gas-phase reaction Hf(CH3O)(MeCp)2(CH3) + Si(OH)(NH2)3 → Hf(OSi(NH2)3)(MeCp)2(CH3) + CH3OH, second reactant: a molecular model of a silanol on nitride; surface modeled: silicon nitride; PW6B95-D3(BJ)//ωB97X-D3(BJ) (remark: not checked against measurements); activation enthalpy at 298 K (from separated reactants, singlet path) -10.5 kJ/mol
4H-silicon carbide, nearest-neighbor V_{C}–As_{Si} pair, 4H polytype, charge 0, spin 1/2, on the hexagonal site of Si and the quasi-cubic site of C, about Cs symmetry, nucleus: C with 4 Si at 1.87 to 1.90 Å, 1.88 Å from the atom with the most spin, mean of 2 alike; HSE; isotropic ¹³C hyperfine coupling a 27.0 MHz; axial ¹³C hyperfine coupling b (A∥ = a + 2b) 3.50 MHz; net spin on the atom (in its Voronoi cell) 0.041 electrons; net s spin on the atom (in its PAW sphere) 0.004 electrons; net p spin on the atom (in its PAW sphere) 0.016 electrons
HfZrO4 [Pc], interstitial N, polar orthorhombic phase, Hf and Zr in alternate (001) planes, charge +1, atom: Hf with 6 O at 2.06 to 2.24 Å and 1 N at 2.17 Å, 2.2 Å from the defect; HSE06 ΔSCF on r2SCAN geometries (remark: such values missed their lab check, which had only other elements; the frozen core may make Hf's shifts 10 to 20% too large); core-level Hf 4f binding-energy shift (relative to the perfect crystal) -0.12 eV
SiGe (F-43m) with Sb on 1.56% of the Si sites (3.7×10²⁰ cm⁻³), ordered alloy, periodic array of neutral dopants, at the undoped r2SCAN lattice, no spin-orbit coupling; HSE06 on r2SCAN geometries (remark: this method missed its lab check); Fermi level above the valence band edge 1.223 eV; optical effective mass of the electrons 0.326 m_e; unscreened plasma energy 1.24 eV
ZnCl2 [P42/nmc]; rev-vdW-DF2 (remark: not checked against measurements; has imaginary modes); energy of formation -1.28 eV per atom [experimental value: ZnCl2 (tetragonal): formation enthalpy -415.1 kJ/mol (298 K)]
Zr-doped rutile TiO2 (1 Zr replacing Ti in 8 formula units), (110) film at +2% biaxial strain, space group Cm, the ideal rutile cell's axes a ≤ b; r2SCAN+rVV10 (remark: not checked against measurements; functionals disagree on how polar it is; for one orientation of the dopants; the cell is polar, so this may be a frozen ferroelectric's response; its symmetry isn't settled; undoped rutile TiO2 comes out much too soft; includes local shifts around the defects); ionic polarization from formal charges 1.0 μC/cm²
the reaction SiBrI2* → SiBrI* + I* on Si-terminated C54-TiSi2(111); harmonic transition-state theory on RPBE//rev-vdW-DF2; log10 of the forward rate constant in s⁻¹ (200 °C) 12.1; log10 of the forward rate constant in s⁻¹ (300 °C) 12.1; log10 of the forward rate constant in s⁻¹ (400 °C) 12.2; log10 of the backward rate constant in s⁻¹ (300 °C, per site at unit coverages) 10.0
fluorinated wurtzite-phase ZnO(10-10) in a rearranged configuration with surface fluorine, at an adsorbed HF loading of 6.0/nm², 1.34 nm² surface cell; RPBE//r2SCAN+rVV10 (remark: a rebuilt layer, which a real surface needn't reach); shift of the vacuum level from the unmodified surface (against the potential deep in the slab) -0.39 eV